DFT results

* Ru3CuAl4 [Pmmm]: OFR2 volume 13 Å³ per atom
* Sr2InO3F [P4/nmm]: GGA-PBEsol volume 16 Å³ per atom